DFT results

The (001) surface of YSi (I41/amd) was studied in r2SCAN+rVV10, where its work function equals 2.52 eV.

Within DFT (r2SCAN), the (10-10) face of ZnMoN2 (P6_3mc, No. 186) is found to have a work function of 4.81 eV.

Within DFT (r2SCAN), the (001) surface of DyRh2B2 (I4/mmm) (another cut) is found to have a work function of 1.66 eV.

The (10-10) face of Ba2Th3Sn3C (P6_3/mcm, No. 193) was studied in DFT (r2SCAN), where its work function equals 3.62 eV.

Within DFT (r2SCAN), the (102) surface of LaCo3Ga4 (P4/mmm) is found to have a work function of 3.95 eV.

Within DFT (r2SCAN), the (2-1-11) face of Ru3B (P-31m, No. 162) is found to have a work function of 5.10 eV.

The (023) face of Ti3BO (Cmcm, No. 63) was studied in DFT (r2SCAN), where its work function equals 4.09 eV.

The (100) face of NiGe (P2_13, No. 198) (no spin) was studied in DFT (r2SCAN), where its work function equals 4.60 eV.

The (001) face of Hf3Se2 (I4/mmm, No. 139) was studied in r2SCAN+rVV10, where its work function equals 3.98 eV.

Within DFT (r2SCAN), the (010) surface of ScTi5N3 (Pmn21) is found to have a work function of 3.32 eV.

Within DFT (r2SCAN), the (001) face of Tb2Ni2Zn (Immm, No. 71) (no spin) is found to have a work function of 2.59 eV.

Within DFT (r2SCAN), the (0001) surface of NiPt2 (P63/mmc) is found to have a work function of 5.34 eV.

Within DFT (r2SCAN), the (110) face of W3Al (P4/mmm, No. 123) is found to have a work function of 5.00 eV.

Within DFT (r2SCAN), the (111) face of Sr4ON2 (P2/m, No. 10) is found to have a work function of 2.27 eV.

The (0001) face of CoNi2 (P-3m1, No. 164) was studied in DFT (r2SCAN), where its work function equals 4.76 eV.

The (001) face of V3O7 (C2/m, No. 12) was studied in DFT (r2SCAN), where its work function equals 5.43 eV.